## AlBN2 (R3m, rhombohedral), -1% biaxial strain in the (0001) plane
GW (G₀W₀@PBE) results
computed energy band gap: 4.53 eV

## CdPb4S5 (P-6m2)
PET-OMat-S (machine-learned potential) results
lowest optical phonon frequency at Γ (imaginary shown as negative): 16.02 cm-1

## MoSBr (F-43m, cubic)
DFT-PBE results
E_form: -0.82 eV/atom

## Ir3PtGe4 (Pm, monoclinic)
PET-OMat-S (machine-learned potential) results
lowest optical phonon frequency at Γ (imaginary shown as negative): 66.06 cm-1

## CuRuLa2Sb4 (P-4m2, tetragonal), -0.5% biaxial strain in the (100) plane
MACE-MPA-0 (machine-learned potential) results
average volume per atom: 25.3 Å3/atom

## ZnNi4Zr (F-43m, cubic), -0.8% uniaxial strain along [001]
DFT (LDA) results
density of electronic states g(E) within roughly 0.2 eV on either side of the Fermi level: 0.578 states/eV per atom
total energy per atom referenced to zero strain: 0.457 meV per atom
σ (uniaxial, tension positive): -1.638 GPa

## NbZr3C4 (R-3m, rhombohedral), -0.5% biaxial strain in the (0001) plane
DFT-PBE results
lattice strain Δd/d0 of the (0001) planes: 0.289 %

## Sn2SeTe3, sheet
DFT-PBEsol results
remark: doubtful
EA: 4.57 eV

## La2IrAuSi2 (Imm2), -1.5% uniaxial strain along [100]
DFT-PBEsol results
longest Au–X distance (X = first-shell neighbor): 2.508 Å
average Poisson strain: 0.492 %

## SnNiCuAu (F-43m, cubic)
PET-OMat-S (machine-learned potential) results
average volume per atom: 15.8 Å3/atom

## AlAsO4 (I-4, tetragonal), -3% uniaxial strain along [001]
DFT (LDA) results
computed direct band gap: 4.377 eV

## CoFeSi4 (R-3m, rhombohedral)
PET-OMat-S (machine-learned potential) results
lowest optical phonon frequency at Γ (imaginary shown as negative): 100.1 cm-1

## CuInW2O8 (C2/c), -1.2% biaxial strain in the (100) plane
PET-OMAD-S (machine-learned potential) results
total energy per atom referenced to zero strain: 2.010 meV per atom
mean in-plane stress σ∥ (positive = tensile): -2.372 GPa

## PbCdPSb (R3m, rhombohedral)
PET-OMAD-S (machine-learned potential) results
remark: without LO-TO splitting
top zone-centre optical mode: 263 cm-1

## Ga7P4As2Sb (R3m, rhombohedral)
PET-OMAD-S+D3(BJ) (machine-learned potential) results
E_form: -0.27 eV/atom

## PbSiAs2 (R3m, rhombohedral), -1.5% biaxial strain in the (0001) plane
PBE+D3(BJ) results
remark: without LO-TO splitting
top zone-centre optical mode: 427 cm-1

## ordered In0.75Ga0.25Se, 2D sheet, +1% biaxial strain in its plane
DFT-PBEsol results
mean nearest-neighbor separation: 2.578 Å
thickness between the outermost atoms: 5.287 Å
minimum first-shell distance around Ga: 2.477 Å
longest Ga–X distance (X = first-shell neighbor): 2.626 Å

## Al4PAs3 (Cm)
DFT-r2SCAN results
remark: doubtful
CBM effective mass: 0.32 m_e

## Cu3HfO4 (P2/m, monoclinic), at 1.5 GPa
PET-OMat-S (machine-learned potential) results
average volume per atom: 12.6 Å3/atom

## Mg3STe2 (P-3m1, trigonal)
DFT-PBEsol results
theoretical density: 4.363 g cm⁻³
mean nearest-neighbor separation: 2.808 Å
unit-cell parameter a: 4.013 Å
lattice parameter c: 9.828 Å
avg. NN distance at the Mg site (6 neighbors): 2.840 Å

## Hf2ScKO6 (Amm2, orthorhombic)
DFT-r2SCAN results
hole effective mass (harmonic mean over directions): 1.755 m_e

## ordered Sc0.6In0.4N (R-3m, rhombohedral), -0.75% biaxial strain in the (0001) plane
MACE-MPA-0+D3(BJ) (machine-learned potential) results
average volume per atom: 11.6 Å3/atom

## γ-Ge3N4 (Fd-3m), +1% uniaxial strain along [110]
DFT (LDA) results
CBM effective mass: 0.22 m_e

## ordered Hf0.75Zr0.25N (C2/m, monoclinic)
DFT-r2SCAN results
density of electronic states g(E) within roughly 0.2 eV on either side of the Fermi level: 0.302 states/eV per atom